Calculated properties

Compound, Symmetry, Functional, Distance from niobium to the furthest atom in its first coordination sphere [Å]
orthorhombic potassium niobium oxide, Amm2, HSE06 hybrid DFT, 2.207